First-principles data

MoCl5 on the Si-terminated tetragonal MoSi2(112) surface at an initial Cl coverage of 6.5 atoms/nm², 1.24 nm² cell
functional: optB88-vdW//rev-vdW-DF2
remark: the same calculation in rev-vdW-DF2 missed its lab check on clean surfaces; the surface itself rearranges; the layer rearranges into a higher form than its reference, and a lower one may exist; an adsorbed state may be short-lived; may include a further rebuilding of the surface
adsorption energy (negative values indicate binding): -1.35 eV

HNMe2 adsorbed on bare Ag(111), coverage 0.87 per nm², intact
functional: rev-vdW-DF2
remark: the same calculation in r2SCAN+rVV10 missed its lab check
E_ads (negative for stable adsorption): -0.70 eV